{"compound": "InCdPS", "space_group": "R3m, no. 160", "method": "hybrid DFT (HSE06)", "calculated band-gap energy [eV]": 1.58}
{"compound": "SrHfO3", "space_group": "Imma", "lab value": "SrHfO3 (cubic perovskite, Pm-3m): band gap = 6.1 eV", "method": "DFT (r2SCAN)", "calculated band-gap energy [eV]": 4.62}
{"compound": "Rb₂S₂", "space_group": "P6̄2m, no. 189", "method": "hybrid DFT (HSE06)", "calculated band-gap energy [eV]": 2.68}
{"compound": "ErTl₂RbBr₆", "space_group": "R3, no. 146", "method": "r2SCAN+rVV10", "remark": "4f levels left out", "calculated band-gap energy [eV]": 4.29}